First-principles data

a-InGaZnO4 (low density, 4.75 g/cc), In atom (with a share of the trapped electrons; neighbours O at 2.20, 2.22 and 2.22 Å; nearest metal In at 3.24 Å; 2.84 Å from the defect) at interstitial H (charge -1; as a hydroxyl; nearest metals Zn at 2.6 Å, In at 2.8 Å, In at 2.8 Å, Zn at 2.9 Å and Zn at 3.1 Å)
functional: r2SCAN ΔSCF
remark: not checked against measurements; a learned potential made the glass; it may ionize in a larger cell; metals trap two of the electrons, and in HSE06 such forms are almost never as stable as charge +1; without the cell's charged background, about 0.2 eV higher per unit of positive charge
core-level In 3d binding-energy shift (relative to its element's mean in the defect-free film): -1.55 eV